{"compound": "rock salt silicon carbide", "method": "LDA", "remark": "doubtful: it includes the strain energy of another functional's geometry", "energy relative to the P3m1 structure [meV/atom]": 696.0}